## Sc3Hf2TiC4 in C2/m, dilute O solute
DFT (r2SCAN) results
heat of solution of O on C's site: -6.36 eV
heat of solution of O on C's site at saturation: 0.49 eV
change of volume by one atom of O on C's site: -3.4 Å³